DFT results

With LDA, we obtain for the strontium zinc oxide (100) surface [Pnma, No. 62] (11.6 Å film) an ionization potential of 4.85 eV.
With r2SCAN, we obtain for V substituting for Ge (6-fold site) in CaGe2O5 [Pbam] (1 in 8) a total spin moment per cell of 1 Bohr magnetons and a maximum site-projected spin moment of 0.848 Bohr magnetons.
With vdW-DF3-opt2, we obtain for a sheet of HfSSe [Cm] (1 layer) an ionization potential of 5.99 eV.
Calculations on In2BiTe [Cmcm] with HSE06 yield a D(E) averaged from about 0.2 eV below to about 0.2 eV above EF of 0.263 states/eV per atom.
With r2SCAN+SOC, we obtain for the InIrO4 (001) surface [P2_1/c, No. 14] (7.8 Å film) (remark: doubtful: so small a gap may close between the k-points) a theoretical band gap of 0.08 eV.
With r2SCAN, we obtain for a germanium atom occupying an indium lattice site (Ge_In) in C2InSnY4 [P-6m2, No. 187] (1 in 4) a D(E) averaged from about 0.4 eV below to about 0.4 eV above EF of 0.359 states/eV per atom.
Calculations on the Ga4Mg2Y (001) surface [C2/c, No. 15] (8.7 Å film) with LDA yield a D(E) averaged from about 0.2 eV below to about 0.2 eV above EF of 0.553 states/eV per atom.
Calculations on the (10-10) surface of TiNb2C [P63/mmc] (10.6 Å film) with PBEsol yield a theoretical band gap of 0.00 eV.